At the rSCAN level, full-Heusler LiPd$_2$Ge shows a density of states within about 0.4 eV of the Fermi level of 0.428 states/eV per atom. According to LDA, NaAgSc$_2$Te$_4$ (space group P4/mmm, #123) has a density of states within about 0.4 eV of the Fermi level of 0.295 states/eV per atom.